First-principles data

Bi$_3$SbS$_2$Te$_3$Se (Cm); rev-vdW-DF2; excess enthalpy over a mechanical mixture of Cm Bi$_3$SbS$_2$Te$_4$ and Cm Bi$_3$SbS$_2$Se$_4$: 7.931 meV atom⁻¹